1. bare W(110), reaction Ru(EtCp)2 → C14H17Ru* + H* (by C-H scission; Ru(EtCp)2 = bis(ethylcyclopentadienyl)ruthenium) at a full inhibitor layer of aniline (bound by aniline → C6H6N* + ½ H2; 2.0 per nm²), 1.48 nm² cell, gas at 10 Pa: transition-state theory on r²SCAN+rVV10 (remark: not checked against measurements; assumes that the H is carried off; with estimated vibrations) log10 of the net rate per site in s⁻¹, ignoring competing reactions (150 °C) 4.2, log10 of the net rate per site in s⁻¹, ignoring competing reactions (250 °C) 4.1, log10 of the net rate per site in s⁻¹, ignoring competing reactions (350 °C) 4.0
2. bare Cu(111), reaction [C6H13S]* + HfCl4 → Cl* + [C6H13S]HfCl3 at a full inhibitor layer of hexanethiol (bound by HexSH → C6H13S* + ½ H2; 6.1 per nm²), 1.48 nm² cell, gas at 10 Pa: transition-state theory on rev-vdW-DF2//r²SCAN+rVV10 (remark: not checked against measurements; from a constrained structure, not a true saddle; the final products' energy is unknown; with estimated vibrations) log10 of the net rate per site in s⁻¹, ignoring competing reactions (150 °C) -40.5, log10 of the net rate per site in s⁻¹, ignoring competing reactions (250 °C) -32.8, log10 of the net rate per site in s⁻¹, ignoring competing reactions (350 °C) -27.5
3. SiO2 (amorphous, dried, strained exposed Si, 1.4 free OH/nm²), reaction SnCl4 → SnCl3* + Cl*, surface cell area 1.45 nm², p = 10 Pa: transition-state theory on r²SCAN+rVV10 (remark: this method missed its lab check on sticking probabilities; an unconfirmed saddle; one patch of a glass that a learned potential made; the product can fall back, so it assumes a further step that takes 1 s; the slab has a lower form; with estimated vibrations) log10 of the net rate per site in s⁻¹, ignoring competing reactions (150 °C) 1.4, log10 of the net rate per site in s⁻¹, ignoring competing reactions (250 °C) -1.2, log10 of the net rate per site in s⁻¹, ignoring competing reactions (350 °C) -3.1, log10 of the net rate per site in s⁻¹, ignoring competing reactions (450 °C) -4.4
4. bare TiN(100), reaction WOCl4 → WOCl3* + Cl*, 1.16 nm² cell, gas at 10 Pa: transition-state theory on rev-vdW-DF2//r²SCAN+rVV10 (remark: this method missed its lab check on sticking probabilities; the product can fall back, so it assumes a further step that takes 1 s) log10 of the net rate per site in s⁻¹, ignoring competing reactions (150 °C) 0.2, log10 of the net rate per site in s⁻¹, ignoring competing reactions (250 °C) 0.2, log10 of the net rate per site in s⁻¹, ignoring competing reactions (350 °C) 0.2, log10 of the net rate per site in s⁻¹, ignoring competing reactions (450 °C) 0.2